DFT results

1. Zn2SnO4 (P4122) doped to 3.1×10²¹ cm⁻³ with Ce on the Zn sublattice (12.5% of sites), periodic array of neutral dopants, site beside 4 O, at the undoped r2SCAN lattice, no spin-orbit coupling: HSE06 on r2SCAN geometries (remark: not checked against measurements) shift on doping of the fourth-lowest level into which the valence band edge splits (minority spin) 0.001 eV, spectral weight of the fourth-lowest level into which the valence band edge splits (minority spin) 40 %
2. cubic BN (F-43m) with Ge at 3.12% of the N positions and a dopant density of 2.7 × 10²¹ /cm³, periodic array of neutral dopants, at the undoped r2SCAN lattice, site symmetry 3m, no spin-orbit coupling: r2SCAN (remark: not checked against measurements; another form is close in energy, and other methods may prefer it) shift on doping of the fourth-lowest level into which the valence band edge splits (majority spin) 1.776 eV, spectral weight of the fourth-lowest level into which the valence band edge splits (majority spin) 15 %